Simulation summary

calcium–lutetium neutral-atom pair in isolation, lowest state identified, spin-unrestricted SCF by scalar-relativistic PBE0 (remark: unlike r2SCAN's) -> number of spin-up minus spin-down electrons with the atoms 0.4 Å apart 1, number of spin-up minus spin-down electrons with the atoms 0.6 Å apart 1, number of spin-up minus spin-down electrons with the atoms 1.1 Å apart 3, number of spin-up minus spin-down electrons with the atoms 2.8 Å apart 3
InAs (space group F-43m), Frank partial of vacancy type, Burgers vector 1/3⟨111⟩, line along ⟨110⟩, fault plane (111), lowest core structure found, dipole array with cores 16 Å apart by DFT-r2SCAN (remark: not checked against measurements; the cell has little or no gap, so it may not be converged) -> minimum In-As bond length in the As core 2.58 Å, maximum In–As bond length at the As core 3.01 Å, d_min(As-As) at the As core 2.50 Å, largest As–As bond distance at the As core 2.52 Å
Cu (space group Fm-3m), isolated [100] wire in vacuum, 0.92 nm in diameter,, 21-atom repeat unit by DFT-r2SCAN -> bond deficit of the ideal cut normalised to the bulk bond count (r_cut = 3.03 Å) 27 %, proportion of under-coordinated atoms in the unrelaxed, as-cut geometry 76 %
zinc blende GaN co-doped with 25% Mg and 12.5% Ta on the cation sites, zero pressure, one Ga30Mg12Ta6N48 SQS by HSE06 on r2SCAN+rVV10 geometries (remark: not checked against measurements) -> total energy difference with respect to the wurtzite phase 68.1 meV per formula unit
WC-type TaN, Cu replacing Ta by DFT-PBEsol (remark: not checked against measurements) -> minimum principal component of the elastic dipole tensor (positive = expansive) -12.2 eV, intermediate principal elastic dipole component (sign convention: positive = expansive) -0.1 eV, elastic dipole tensor, max. principal value (> 0 for expansion) -0.1 eV
clean Mo(110) surface, reaction C5H7N2* + H2 → IMe + H* at a full inhibitor layer of 1,3-dimethylimidazol-2-ylidene (bound by IMe → C5H7N2* + ½ H2; 2.6 per nm²), A = 1.54 nm² per cell by r2SCAN+rVV10 (remark: this method missed its lab check on layers' densities and losses) -> energy of the adsorbed products relative to the separated reactants -0.88 eV, reaction energy between isolated reactants and isolated products 2.07 eV, reaction energy from the separated reactants to the separated products, with the surface annealed 1.84 eV, E_des of the gaseous product 2.96 eV
zinc blende GaAs, W replacing Ga, q = +1, S = 2/2, without phonon–carrier scattering, n_def = 1×10²⁰ cm⁻³ by r2SCAN + T-matrix and Boltzmann transport (remark: this method missed its lab check on dopants that give free carriers; leaves out scattering by the defect's spin or reorientation) -> lattice thermal conductivity at 300 K with defect scattering from the mass difference only 26.8 W/mK
monoclinic (P21/c) Hf0.5Zr0.5O2 with Te on 3.12% of the cation sites, stress-free, one quasi-random Zr16Hf15TeO64 cell by r2SCAN+rVV10 -> mean q_B(Te) 2.50 e, mean q_B(Hf) 2.72 e, mean q_B(Zr) 2.69 e, mean q_B(O) -1.35 e
an interstitial O2 molecule in amorphous In-Ga-Zn oxide (In:Ga:Zn = 1:2:1), at a site beside a void where it rests at charge 0 as a triplet O2 molecule, with O bonded to no metal, and O bonded to Zn at 2.46 Å by DFT-r2SCAN (remark: a learned potential made the glass; not checked against measurements, and a related check on crystals missed; one site in one model) -> (0/−2) level's depth below the conduction band minimum 0.34 eV, (0/−1) level's depth below the conduction band minimum 0.29 eV, (−1/−2) level's depth below the conduction band minimum 0.40 eV
Ga dangling bond (backed by two As and one O) with added H near the interface of Al2O3 on cation-terminated In0.5Ga0.5As(001), in In0.5Ga0.5As, 0.3 Å from the lower cation-terminated In0.5Ga0.5As(001)/Al2O3 interface (no. 2) by HISS (remark: one site in one model; shallow levels aren't counted; a lower structure may be missing) -> charge state stable throughout the band gap of In0.5Ga0.5As 0.00 e
surface reaction CH3CCH2* → CH2CCH2* + H* on the Ni-terminated δ-Ni2Si(100) surface (axes b < a < c) by harmonic transition-state theory on rev-vdW-DF2 (remark: this method missed its lab check on barriers) -> log10 of the rate constant of the forward reaction in s⁻¹ at 200 °C 4.8, log10 of the rate constant of the forward reaction in s⁻¹ at 300 °C 6.2, log10 of the rate constant of the forward reaction in s⁻¹ at 400 °C 7.2, log10 of the reverse rate constant in s⁻¹ at 300 °C, per site at unit coverages 8.0
monoclinic HfO2, Fe interstitial defect, charge 0, spin 1, about C1 symmetry, nucleus: O with 1 Fe at 2.02 Å and 3 Hf at 2.11 to 2.17 Å, 2.02 Å from the atom with the most spin by r2SCAN on HSE06 geometries -> ¹⁷O nuclear quadrupole coupling e²Qq/h -1.77 MHz, spin density integrated over the atom's Voronoi cell 0.027 electrons